DFT results

formula, symmetry, case, functional, N(E) within ~0.4 eV of EF [states/eV per atom]
orthorhombic rubidium copper trifluoride, "Cmmm, orthorhombic", "Ba-for-Rb substitution, 1 in 6", r2SCAN+SOC, 0.377